Computed values

Formula, Theory, Remark, Adsorption energy relative to the gas-phase atom after incorporation into or restructuring of the surface [eV]
a single W adatom on Cu(100) with a quarter monolayer of O, r2SCAN+rVV10, "this method missed its lab check on metal adatoms; a lower site may have been missed; the added element's arrangement is assumed; one such structure, met by chance", -9.419
single W adatom on Al(111) with Pt in a quarter of its top layer, r2SCAN+rVV10, "this method missed its lab check on metal adatoms; the added element's arrangement is assumed; one such structure, met by chance", -7.856
isolated Zr adatom at the A-type step (square microfacet) of Pd(111), DFT-PBEsol, "the same calculation in r2SCAN+rVV10 missed its lab check on metal adatoms; one such structure, met by chance", -9.790